First-principles data

bare β-Ga2O3(010), etch step *GaCl2 + HCl(g) → *GaCl2-Cl + H (on 1 O), where Cl is shared with Ga (HCl splitting its H-Cl bond; once the site has reacted with 2 HCl), 1.37 nm² cell by r2SCAN+rVV10 (remark: not checked against measurements; other bonds change too; the surface is metastable, as it has a lower form) -> reaction energy from separated reactants to product -1.86 eV
amorphous ZrO2/amorphous SiO2 heterostructure, O atom (bonded to 2 Zr at 1.90 to 2.00 Å with an angle of 120°; 2.4 Å from the defect's centre; 0.2 Å into the amorphous SiO2 from the interface) at interstitial H (charge -1; 2.5 Å into the amorphous SiO2 from the interface) in a stack by HSE06 hybrid DFT (remark: one small model of the interface) -> O IAO charge (ground state) -0.74 e
elementary step Si2Cl6* → SiCl2SiCl3* + Cl* on the Si termination of NiSi2(111) at 15.6 nm⁻² Ni precoverage, slab cell with a surface area of 1.15 nm² by RPBE//rev-vdW-DF2 (remark: the saddle is mainly another motion than the bond's breaking; the reactant is unbound in this method, so this means little) -> E_TS − E_IS, with the adsorbed reactant as initial state 0.39 eV
amorphous InZnO_x (In/Zn = 1/5), O atom (neighbours Zn at 2.00 Å (which has 4 O), Zn at 2.00 Å (4 O), Zn at 2.06 Å (4 O), Zn at 2.08 Å (3 O), Zn at 2.20 Å (4 O); 4.05 Å from the defect) at an O vacancy holding one H (charge 0; as H on metal; the missing O was bonded to 1 In and 3 Zn; nearest metals Zn at 1.7 Å, Zn at 2.0 Å, Zn at 2.2 Å, In at 2.7 Å and Zn at 3.2 Å) by HSE06 on r2SCAN geometries (remark: not checked against measurements; a learned potential made the glass) -> contact hyperfine parameter for O-17 -44.1 MHz, principal value of A(¹⁷O) with the smallest magnitude -27.6 MHz, ¹⁷O HFC tensor principal value of intermediate magnitude -27.8 MHz, largest-magnitude principal value of the ¹⁷O hyperfine tensor -76.9 MHz